Simulation summary

With SevenNet-l3i5 (machine-learned potential), we obtain for Fe$_3$Co$_3$Pd$_2$Ni$_4$ (space group Cm) (+3.6% uniaxial strain parallel to [100]) a strain energy per atom of 8.441 meV per atom and an applied uniaxial stress (σ > 0 for tension) of 6.235 GPa.
Calculations on WS2 (space group P63/mmc) (+0.75% uniaxial strain along [1-100]) with PET-OMat-S+D3(BJ) (machine-learned potential) yield a strain energy per atom of 0.652 meV per atom and an applied uniaxial stress (σ > 0 for tension) of 1.595 GPa.
With SevenNet-l3i5 (machine-learned potential), we obtain for 10H-silicon carbide (space group P3m1) (+2.4% biaxial strain parallel to (0001)) a strain energy per atom of 18.18 meV per atom and a mean in-plane stress (negative in compression) of 11.24 GPa.
With GGA-PBEsol, we obtain for Ba$_2$ZrTiO$_6$ (space group Fm$\bar{3}$m) (+0.8% biaxial strain parallel to (110)) a strain energy per atom of 1.612 meV per atom and a mean in-plane stress (negative in compression) of 2.656 GPa.
Calculations on MnTe (space group Cmcm) (+4.5% biaxial strain in the (001) plane, other dimensions held) with CHGNet 0.3.0 (machine-learned potential) (remark: doubtful) yield a strain energy per atom of 32.05 meV per atom and a mean in-plane stress (negative in compression) of 4.356 GPa.
With EAM (force field), we obtain for Ni3Au (space group Imm2) (+1% biaxial strain in the (010) plane) a strain energy per atom of 1.919 meV per atom and a mean in-plane stress (negative in compression) of 2.361 GPa.
Calculations on NbV2In (space group Ama2) (+1.5% biaxial strain in the (001) plane, other dimensions held) with PET-OMat-S (machine-learned potential) yield a strain energy per atom of 6.873 meV per atom and a mean in-plane stress (negative in compression) of 4.233 GPa.
Calculations on manganese diboride (MnB$_2$) (space group P6/mmm) (-2.4% biaxial strain parallel to (11$\bar{2}$0)) with r²SCAN (remark: not the ground state; doubtful) yield a strain energy per atom of 9.232 meV per atom and a mean in-plane stress (negative in compression) of -7.994 GPa.
Calculations on Ga$_2$Al$_2$PAs$_3$ (space group Cm) (+1% uniaxial strain parallel to [100]) with MACE-MPA-0 (machine-learned potential) yield a strain energy per atom of 0.852 meV per atom and an applied uniaxial stress (σ > 0 for tension) of 1.197 GPa.
With HSE, we obtain for Mg2SnSiAs4 (space group I-4) (-3% biaxial strain in the (110) plane, other dimensions held) (remark: doubtful: it includes the strain energy of another functional's geometry) a strain energy per atom of 19.87 meV per atom.
Calculations on ZnHgI$_4$ (space group P$\bar{4}$m2) (-1.6% uniaxial strain parallel to [100]) with SevenNet-0+D3(BJ) (machine-learned potential) yield a strain energy per atom of 0.755 meV per atom and an applied uniaxial stress (σ > 0 for tension) of -0.392 GPa.
Calculations on Mg$_2$PtPd (space group Fm$\bar{3}$m) (+1% strain along the [111] axis, no transverse cell relaxation) with EAM (force field) yield a strain energy per atom of 1.293 meV per atom and an applied uniaxial stress (σ > 0 for tension) of 2.293 GPa.
Calculations on a two-dimensional structure of antimony(III) telluride (Sb$_2$Te$_3$) (biaxial in-plane strain ε = +6%) with GGA-PBEsol yield a strain energy per atom of 47.49 meV per atom and a mean normal membrane stress (tension positive) of 3.775 N/m.
With rigid-ion Morse (force field), we obtain for Mg4SnSiO8 (space group F-43m) (+1.5% biaxial strain in the (001) plane) a strain energy per atom of 2.536 meV per atom and a mean in-plane stress (negative in compression) of 2.457 GPa.
With PET-OMat-S (machine-learned potential), we obtain for Sn$_2$GeSi (space group Pmm2) (+3% biaxial strain parallel to (001)) a strain energy per atom of 12.03 meV per atom and a mean in-plane stress (negative in compression) of 2.212 GPa.
Calculations on In$_2$GaAlSb$_4$ (space group P3m1) (-2.4% biaxial strain parallel to (11$\bar{2}$0)) with SevenNet-0 (machine-learned potential) yield a strain energy per atom of 6.766 meV per atom and a mean in-plane stress (negative in compression) of -1.361 GPa.
With PBE+D3(BJ), we obtain for In6SbAs5 (space group P3m1) (-1% uniaxial strain along [0001]) a strain energy per atom of 0.749 meV per atom and an applied uniaxial stress (σ > 0 for tension) of -0.800 GPa.
With PET-OMat-S (machine-learned potential), we obtain for ZnCd$_3$S$_4$ (space group Cm) (+2% uniaxial strain parallel to [001]) a strain energy per atom of 1.701 meV per atom and an applied uniaxial stress (σ > 0 for tension) of 1.127 GPa.
Calculations on lanthanum yttrium oxide (LaYO$_3$) (space group Cm) (+2% biaxial strain parallel to (001), zero out-of-plane strain) with PET-OMat-S (machine-learned potential) yield a strain energy per atom of 10.86 meV per atom and a mean in-plane stress (negative in compression) of 5.364 GPa.
Calculations on GaAlP$_2$ (space group Cm) (+1.6% biaxial strain parallel to (001), zero out-of-plane strain) with GGA-PBE yield a strain energy per atom of 6.285 meV per atom and a mean in-plane stress (negative in compression) of 2.869 GPa.
Calculations on alpha-calcium pentafluoroaluminate (sheared by +1.5% between the [001] and [010] axes) with SevenNet-0 (machine-learned potential) yield a strain energy per atom of 0.492 meV per atom and a τ of 0.769 GPa.
With GGA-PBEsol, we obtain for In$_2$GaAlO$_6$ (space group P$\bar{6}$m2) (-1.5% biaxial strain parallel to (0001)) a strain energy per atom of 5.789 meV per atom and a mean in-plane stress (negative in compression) of -5.257 GPa.
With PET-OMat-S (machine-learned potential), we obtain for brannerite cadmium metavanadate (+3% biaxial strain parallel to (010)) a strain energy per atom of 5.758 meV per atom and a mean in-plane stress (negative in compression) of 1.812 GPa.
With PET-OMat-S (machine-learned potential), we obtain for Rb2ScAgBr6 (space group Fm-3m) (+4.5% biaxial strain in the (111) plane) a strain energy per atom of 11.94 meV per atom and a mean in-plane stress (negative in compression) of 1.183 GPa.
With GFN1-xTB (tight binding), we obtain for rutile (titanium dioxide) (+3% uniaxial strain parallel to [001]) a strain energy per atom of 5.951 meV per atom and an applied uniaxial stress (σ > 0 for tension) of 6.610 GPa.
With MACE-MPA-0 (machine-learned potential), we obtain for FeMnSSe (space group R3m) (-1.2% biaxial strain in the (10-10) plane) a strain energy per atom of 1.495 meV per atom and a mean in-plane stress (negative in compression) of -1.098 GPa.
With MACE-MPA-0 (machine-learned potential), we obtain for In$_3$AlO$_6$ (space group R3) (sheared by +3.6% between the [1$\bar{1}$00] and [0001] axes) a strain energy per atom of 3.433 meV per atom and a τ of 2.549 GPa.
Calculations on cubic potassium bismuthide (+2% strain along the [110] axis, no transverse cell relaxation) with SevenNet-l3i5+D3(BJ) (machine-learned potential) yield a strain energy per atom of 1.406 meV per atom and an applied uniaxial stress (σ > 0 for tension) of 0.564 GPa.
With PET-MAD-S 1.6 (machine-learned potential), we obtain for CdSn$_3$S$_4$ (space group R$\bar{3}$m) (+1.5% uniaxial strain parallel to [0001]) a strain energy per atom of 0.947 meV per atom and an applied uniaxial stress (σ > 0 for tension) of 0.846 GPa.
With MACE-MPA-0 (machine-learned potential), we obtain for SnSi$_3$Ge$_4$ (space group P3m1) (+3.6% biaxial strain parallel to (0001), zero out-of-plane strain) a strain energy per atom of 27.11 meV per atom and a mean in-plane stress (negative in compression) of 4.679 GPa.
With GFN1-xTB (tight binding), we obtain for zinc-blende gallium nitride (+2.4% biaxial strain parallel to (001)) a strain energy per atom of 6.716 meV per atom and a mean in-plane stress (negative in compression) of 3.420 GPa.
Calculations on berthierite (FeSb$_2$S$_4$) (space group Pnma) (-1.6% uniaxial strain parallel to [100]) with r²SCAN (remark: doubtful) yield a strain energy per atom of 1.063 meV per atom and an applied uniaxial stress (σ > 0 for tension) of -1.052 GPa.